First-principles data

SevenNet-l3i5 (machine-learned potential) gives GaAlAsSb (P3m1) a shear modulus (Hill average) of 24.87 GPa, a Young's modulus (Hill average) of 64.61 GPa, an elastic constant C11 of 88.09 GPa, an elastic constant C12 of 37.98 GPa, an elastic constant C13 of 32.25 GPa and an elastic constant C33 of 101.4 GPa.
WC gives Sn at the Ge position (SnGe) (4-fold site) in RhLaGe3 (I4mm) (1 of 15 replaced) a density of states within about 0.4 eV of the Fermi level of 0.325 states/eV per atom.
PBEsol predicts that the (010) surface of AuCuSn8 (C222) (5.8 Å film) has a work function of 3.8 eV.
PBEsol predicts that As at the S position (AsS) in a sheet of W2Se3S (with 25% arsenic) (remark: doubtful) has a work function of 5.2 eV.
PBE predicts that Ga4PAs2Sb (P-42m) has an energy of formation of -0.3 eV/atom.
PBEsol predicts that TaNb3Cr8 (P3m1) has a density of states within about 0.4 eV of the Fermi level of 1.035 states/eV per atom and an energy of mixing from TaCr2 and NbCr2 in the P63/mmc structure of -0.049 meV/atom.
In the lab, bulk GaAs (cubic, F-43m) shows a band gap of 1.4 eV (298 K). HSE06@PBE gives the (10-10) facet of WZ gallium(III) arsenide (film 13.7 angstroms in thickness) a calculated smallest direct gap of 1.617 eV.
r²SCAN predicts that TiNbSi4 (F222) has a density of states within about 0.4 eV of the Fermi level of 0.266 states/eV per atom.
HSE06@PBE predicts that the (1 0 0) facet of monoclinic GaInO3 (film 19.1 angstroms in thickness) has an electron affinity of 4.6 eV.
r²SCAN predicts that Ge3Si12P (P1) (middle pair) has a lattice constant a of 7.759 Å, a lattice constant b of 7.743 Å, a lattice constant c of 12.68 Å and a shortest distance between the two P atoms of 3.718 Å.
WC gives the (100) surface of SnSi2CGe2 (Imm2) (3.8 Å film) (remark: doubtful: it includes the strain energy of another functional's geometry) a surface energy of 0.9 J/m2.
r²SCAN predicts that a neutral N interstitial in TiTaAl6 (P4/mmm) (32-atom cell) has a density of states within about 0.4 eV of the Fermi level of 0.268 states/eV per atom.
LDA gives a sheet of 3R-NbS2 (R3m) (2 layers) a density of states within about 0.2 eV of the Fermi level of 0.903 states/eV per atom.
In the lab, Ga2Se3 (Cc) shows a band gap of 1.98 eV (β, 300 K, indirect, optical absorption). AM05 gives β-Ga2Se3 (Cc) a calculated widest gap near the Fermi level of 1.113 eV and a calculated gap between filled and empty levels of 1.113 eV.
rev-vdW-DF2 gives an ultrathin sheet of MoWO6 (Amm2) (1L) (remark: doubtful) an ionization energy of 8.9 eV.
LAK predicts that Al at the Si position (AlSi) in orthorhombic platinum silicide (with 25% aluminum) has a density of states within about 0.4 eV of the Fermi level of 0.194 states/eV per atom.
LDA predicts that S at the Te position (STe) (6-fold site) in Sn2GeSeTe2 (P3m1) (1 of 8 replaced) has a substitution energy of -0.4 eV.
RPBE gives the (1 1 0) facet of HgSr (Pm-3m) (film 14.2 angstroms in thickness) (remark: doubtful) a density of states within about 0.2 eV of the Fermi level of 0.618 states/eV per atom.
PBEsol predicts that InAl3N4 (P-43m) has a density of 4.512 g/cm³, a mean distance to the nearest neighbour of 1.939 Å, a lattice constant a of 4.525 Å, a mean distance from In to its 4 nearest neighbours of 2.110 Å and a mean distance from Al to its 4 nearest neighbours of 1.915 Å.
PBE gives Al4Ni3 (C2/m) a volume of 14 Å³/atom.
PBE gives Al3Ga2P4As (R3m) (remark: without LO-TO splitting) a top optical phonon of 438 cm-1.
PBE gives orthorhombic lanthanum titanium trioxide (Pnma) a density of states within about 0.4 eV of the Fermi level of 0.432 states/eV per atom.
SevenNet-l3i5 (machine-learned potential) predicts that TiSiN2O (Cc) (remark: without LO-TO splitting) has a top optical phonon of 932 cm-1.
HSE06 gives InGa2PAs2 (Imm2) a calculated band gap of 1.1 eV.